With r²SCAN+rVV10, we obtain for the band of the Ga-O stretch of OH bonded to Ga (one mode per cell) at the reacting site after the step Ga-O-H* + HfCl4 → Ga-O-HfCl3* + HCl (earlier: GaMe3 binds at O-H and loses Me as CH4, then H2O replaces the grafted group's Me with OH, releasing CH4 (twice)) on alpha-cristobalite SiO<sub>2</sub> (101) surface carrying 4.9 × 10¹⁴ single silanols/cm² (1.6 nm² cell) (remark: such values missed their lab check in r2SCAN+rVV10; the product may have lower forms; less sure, as it couples to atoms that were held) a vibrational frequency in the harmonic approximation of 673 cm-1.